one Ar atom on free-standing graphene with a divacancy whose 4 rim atoms each carry one H, at the transition state for passing through; r2SCAN+rVV10; ω_max of the guest (harmonic, fixed sheet): 379 cm-1; 2nd largest harmonic wavenumber from the guest-only partial Hessian (sheet frozen): 286 cm-1
one Br atom on free-standing monolayer h-BN with a four-atom hole (one B and its three neighbours), at its landing spot on the sheet; r2SCAN+rVV10; ω_max of the guest (harmonic, fixed sheet): 179 cm-1
one Cl guest atom on suspended monolayer graphene with a V2 vacancy in which the 4 rim carbons are replaced by O, at the top of the permeation barrier; r2SCAN+rVV10 (remark: bonds of the sheet break open); ω_max of the guest (harmonic, fixed sheet): 419 cm-1; 2nd largest harmonic wavenumber from the guest-only partial Hessian (sheet frozen): 211 cm-1; wavenumber of the guest's 3rd highest vibration in the harmonic approximation (sheet immobilized): 122 cm-1
isolated H atom on free-standing pristine single-layer 1H-WS₂, at its landing spot on the sheet; r2SCAN+rVV10; ω_max of the guest (harmonic, fixed sheet): 1926 cm-1; 2nd largest harmonic wavenumber from the guest-only partial Hessian (sheet frozen): 664 cm-1; wavenumber of the guest's 3rd highest vibration in the harmonic approximation (sheet immobilized): 598 cm-1
one Br atom on free-standing graphene with a Stone-Thrower-Wales defect, at the top of the permeation barrier; r2SCAN+rVV10 (remark: bonds of the sheet break open); ω_max of the guest (harmonic, fixed sheet): 340 cm-1; 2nd largest harmonic wavenumber from the guest-only partial Hessian (sheet frozen): 324 cm-1
free-standing graphene membrane with a 21.8° 5-7 tilt grain boundary and one S atom, at the top of the permeation barrier; r2SCAN+rVV10 (remark: bonds of the sheet break open); ω_max of the guest (harmonic, fixed sheet): 627 cm-1; 2nd largest harmonic wavenumber from the guest-only partial Hessian (sheet frozen): 510 cm-1; wavenumber of the guest's 3rd highest vibration in the harmonic approximation (sheet immobilized): 224 cm-1
one F atom on free-standing monolayer h-BN with a four-atom hole (one N and its three neighbours), at its landing spot on the sheet; r2SCAN+rVV10; ω_max of the guest (harmonic, fixed sheet): 734 cm-1; 2nd largest harmonic wavenumber from the guest-only partial Hessian (sheet frozen): 366 cm-1; wavenumber of the guest's 3rd highest vibration in the harmonic approximation (sheet immobilized): 193 cm-1
one P atom on free-standing pristine monolayer 1H-WS2, at the transition state for passing through; r2SCAN+rVV10; ω_max of the guest (harmonic, fixed sheet): 583 cm-1; 2nd largest harmonic wavenumber from the guest-only partial Hessian (sheet frozen): 572 cm-1; wavenumber of the guest's 3rd highest vibration in the harmonic approximation (sheet immobilized): 151 cm-1